AM05 run on Ta2MnIn [P4/mmm, tetragonal], lattice parameters set to Hf2MnIn values finished: DOS near E_F (about ±0.2 eV) = 1.422 states/eV per atom, average Fermi velocity = 2.212 10⁵ m/s
LAK run on K3Ba6SbP2O3 [C2/m, monoclinic] finished: computed band gap = 0.93 eV